Computed values

formula & symmetry & case & functional & computed band-gap energy [eV] \\
\hline
hafnium phosphide Hf$_{3}$P & I$\bar{4}$ & (100) surface plane, film thickness 10.6 Å & HSE06 & 0.00 \\